First-principles data

Compound	Symmetry	Theory	Computed band gap [eV]
orthorhombic CaSiO₃ (calcium metasilicate)	P2₁2₁2₁	DFT (r2SCAN)	5.6
SnGeO4	Cmmm	hybrid DFT (HSE06)	3.0
HfZr2N2	Immm	DFT (r2SCAN)	0.0
johachidolite CaAlB₃O₇	-	r2SCANh	6.9
orthorhombic NaCuS₂	Pnnm	r2SCAN+rVV10	1.0
Mg31RuC48	Cm	hybrid DFT (HSE06)	1.8
orthorhombic In₄S₃	Pnnm	r2SCAN+rVV10	0.8
rhombohedral CoMnO₃	R3̄	DFT (r2SCAN)	0.6
trigonal MgAs₂O₆	P3̄1m	hybrid DFT (HSE06)	5.5
trigonal BaMgO₂	P3₁21	DD-RSH-CAM with spin-orbit coupling	6.3
monoclinic GaAlTe₃	Cc	hybrid DFT (HSE06)	1.4
Zr₂InN MAX phase	-	hybrid DFT (HSE06)	0.0
rhombohedral Hg₃Al₂Se₆	R3	DD-r2SCANH with spin-orbit coupling	1.6
tetragonal LiTlTe	P4/nmm	hybrid DFT (HSE06)	1.4
cubic AgPd₃S₄	Pm3̄n	hybrid DFT (HSE06)	0.0
Ca8La	I4/mmm	DFT (r2SCAN)	0.0